Calculations on substitutional Sn on the Al site (SnAl) in zinc-blende AlP (1×10²⁰ cm⁻³ of defects in the +1 charge state, neglecting phonon-carrier scattering) with HSE06 (partly with r2SCAN force constants) + T-matrix and Boltzmann transport (remark: the same calculation in r2SCAN missed its lab check on dopants that give free carriers) yield a LTC at 300 K with the defect modelled solely by its mass difference ΔM of 46.7 W/(m·K). With HSE06 (partly with r2SCAN force constants) + T-matrix and Boltzmann transport, we obtain for substitutional Ta on the C site (TaC) in 3C-SiC (charge state +3, Ta relaxed off-center, resembling an interstitial–vacancy pair, free-carrier scattering neglected) (remark: the same calculation in r2SCAN missed its lab check on dopants that give free carriers; the defect's scattering is probably a little low; may not be converged in the phonon mesh; rough, as it's largely extrapolated to long waves) a lattice thermal conductivity at 300 K for a defect concentration of 1 × 10²¹ cm⁻³ of 33.6 W/(m·K). Calculations on a vacancy on O's site in β-Ga2O3 in C2/m (fourfold O site, neutral, 1e20 defects/cm³, axes b < c < a) with HSE06 (partly with r2SCAN force constants) + T-matrix and Boltzmann transport (remark: the same calculation in r2SCAN missed its lab check; a lower structure may have been missed; this charge state may not be the stable one) yield a lattice thermal conductivity κ_lat in the [100] direction at 300 K of 10.3 W/(m·K), a b-axis lattice thermal conductivity κ_lat at 300 K of 16.6 W/(m·K) and a lattice thermal conductivity κL along c* at 300 K of 14.1 W/(m·K). With PBEsol (partly with r2SCAN force constants) + T-matrix and Boltzmann transport, we obtain for a Ga substitutional (GaC) in cubic diamond (C) (1×10²⁰ cm⁻³ of defects in the -1 charge state, neglecting phonon-carrier scattering) (remark: the same calculation in r2SCAN missed its lab check on dopants that give free carriers) a LTC at 300 K with the defect modelled solely by its mass difference ΔM of 619 W/(m·K) and a phonon thermal conductivity at 300 K with defect-induced force-constant changes but no mass difference of 1100 W/(m·K).